Calculated properties

GGA-PBEsol run on BaSn3S4 (space group #65) (remark: without LO-TO splitting) finished: highest Γ-point phonon frequency = 255 1/cm
GGA-PBEsol run on Ta6W5Ru (space group #71) (remark: without LO-TO splitting) finished: highest Γ-point phonon frequency = 208 1/cm
PET-OMat-S (machine-learned potential) run on Ga2Al4Sb5P (space group P3m1) (remark: without LO-TO splitting) finished: highest Γ-point phonon frequency = 339 1/cm
r²SCAN+D3(BJ) run on C4H12F4O2Se2Sn2 (space group P-1), at 2 GPa (remark: without LO-TO splitting) finished: highest Γ-point phonon frequency = 3204 1/cm
MACE-MPA-0 (machine-learned potential) run on Mo3Rh4Co (space group Cmm2) (remark: without LO-TO splitting) finished: highest Γ-point phonon frequency = 177 1/cm
MACE-MPA-0 (machine-learned potential) run on V3Rh2Pt (space group #123) (remark: without LO-TO splitting) finished: highest Γ-point phonon frequency = 245 1/cm
HSE run on Zr3VIn2C2 (space group #156) (remark: without LO-TO splitting) finished: highest Γ-point phonon frequency = 612 1/cm
GGA-PBEsol run on TaRuFeAl (space group F-43m) (remark: without LO-TO splitting) finished: highest Γ-point phonon frequency = 322 1/cm
PET-OMAD-S (machine-learned potential) run on Ti3Si5C8 (space group P3m1) (remark: without LO-TO splitting) finished: highest Γ-point phonon frequency = 838 1/cm
N12 run on CdAc2O4 (space group I4/mmm) (remark: without LO-TO splitting) finished: highest Γ-point phonon frequency = 655 1/cm
PET-OMat-S (machine-learned potential) run on BaInP (space group #194) (remark: without LO-TO splitting) finished: highest Γ-point phonon frequency = 210 1/cm
PET-MAD-S 1.6 (machine-learned potential) run on Hf3MoC3N (space group #38) (remark: without LO-TO splitting) finished: highest Γ-point phonon frequency = 670 1/cm
MACE-MPA-0 (machine-learned potential) run on Co5Ni3 (space group I-4m2) (remark: without LO-TO splitting) finished: highest Γ-point phonon frequency = 249 1/cm
SevenNet-l3i5+D3(BJ) (machine-learned potential) run on HfGeSi2O8 (space group #119) (remark: without LO-TO splitting) finished: highest Γ-point phonon frequency = 1068 1/cm
MACE-MPA-0 (machine-learned potential) run on ordered In0.5Al0.5BP2 (space group #121) (remark: without LO-TO splitting) finished: highest Γ-point phonon frequency = 454 1/cm
MACE-MPA-0 (machine-learned potential) run on URhGa5 (space group #123) (remark: without LO-TO splitting) finished: highest Γ-point phonon frequency = 242 1/cm
GGA-PBEsol run on AuZn2Sn (space group P4/mmm) (remark: without LO-TO splitting) finished: highest Γ-point phonon frequency = 136 1/cm
r²SCAN run on CsKPdSi2 (space group #187) (remark: without LO-TO splitting) finished: highest Γ-point phonon frequency = 669 1/cm
GGA-PBEsol run on LuIn4 (space group P21/m) (remark: without LO-TO splitting) finished: highest Γ-point phonon frequency = 138 1/cm
SevenNet-0 (machine-learned potential) run on V4Os3Co (space group #123) (remark: without LO-TO splitting) finished: highest Γ-point phonon frequency = 267 1/cm
SevenNet-l3i5 (machine-learned potential) run on Pt2HfGe2 (space group I4/mmm) (remark: doubtful: it relaxed to a cell whose proportions differ from the given one's by over 8%; without LO-TO splitting) finished: highest Γ-point phonon frequency = 308 1/cm
GGA-PBEsol run on Co4Mn3Fe (space group #229) (remark: without LO-TO splitting) finished: highest Γ-point phonon frequency = 322 1/cm
PET-OMat-S (machine-learned potential) run on BaZn2Si (space group #59) (remark: without LO-TO splitting) finished: highest Γ-point phonon frequency = 245 1/cm
GGA-PBEsol run on Ba3Si2Ge2 (space group #71) (remark: without LO-TO splitting) finished: highest Γ-point phonon frequency = 385 1/cm
HSE03 run on W3Ru2Ni (space group #123) (remark: without LO-TO splitting) finished: highest Γ-point phonon frequency = 219 1/cm
SevenNet-l3i5 (machine-learned potential) run on La5KS8 (space group I-4) (remark: without LO-TO splitting) finished: highest Γ-point phonon frequency = 259 1/cm
PET-MAD-S 1.6 (machine-learned potential) run on ordered PbSn0.5Si0.5Sb2 (space group #82) (remark: without LO-TO splitting) finished: highest Γ-point phonon frequency = 177 1/cm
MACE-MPA-0 (machine-learned potential) run on Au4Cu4Ge (space group #139) (remark: without LO-TO splitting) finished: highest Γ-point phonon frequency = 166 1/cm
HSE run on Y3Ag4Al2 (space group #12) (remark: without LO-TO splitting) finished: highest Γ-point phonon frequency = 284 1/cm
GGA-PBEsol run on Cs2CdClI3 (space group #71) (remark: without LO-TO splitting) finished: highest Γ-point phonon frequency = 175 1/cm
MACE-MPA-0 (machine-learned potential) run on CaCoSb2 (space group #129) (remark: without LO-TO splitting) finished: highest Γ-point phonon frequency = 207 1/cm
PET-OMAD-S (machine-learned potential) run on ordered Cd0.5Zn0.5S0.25Se0.75 (space group #160) (remark: without LO-TO splitting) finished: highest Γ-point phonon frequency = 285 1/cm